SevenNet-0+D3(BJ) (machine-learned potential) run on double perovskite Ca2OsInO6, Al_In, 1 in 4 (remark: not the ground state) finished: substitution energy = -3.15 eV
PET-OMat-S (machine-learned potential) run on ScNi2Al in Fm-3m, cubic, Cu_Ni, 1 in 16 finished: substitution energy = 0.46 eV
r²SCAN+SOC run on L12 TiRh3, Sr_Rh, 1 in 24 (remark: doubtful: it includes the strain energy of another functional's geometry) finished: substitution energy = 3.60 eV
AM05 run on Y2CoZn in Fm-3m, cubic, Cu_Co, 1 in 8 (remark: doubtful: it includes the strain energy of another functional's geometry) finished: substitution energy = -0.40 eV
r2SCAN run on Hf3ZrTiN5 in R3m, rhombohedral, As_N (site 2 of 5), 1 in 20 (remark: doubtful) finished: substitution energy = 5.28 eV
AM05 run on L10 VRh, Hf_V, 1 in 16 (remark: doubtful: it includes the strain energy of another functional's geometry) finished: substitution energy = -0.66 eV
PBEsol run on TaWMoN3 in P3, trigonal, Ru_Mo, 1 in 6 finished: substitution energy = 0.57 eV
HSE06 run on 3R-ScCuO2, La_Sc, 1 in 13 (remark: doubtful: it includes the strain energy of another functional's geometry) finished: substitution energy = 1.50 eV
PBEsol run on high-pressure clinoenstatite (magnesium metasilicate), C_Si, 1 in 8 finished: substitution energy = 5.74 eV
PBEsol run on LaCoH6 in R-3m, rhombohedral, Ba_La, 1 in 4 finished: substitution energy = 2.80 eV
PBEsol run on PbBiO2F in P2_1/m, monoclinic, Li_Pb, 1 in 6 finished: substitution energy = 0.05 eV
r2SCAN run on BaCrS2 in P4/nmm, tetragonal, Al_Cr, 1 in 8 finished: substitution energy = -0.26 eV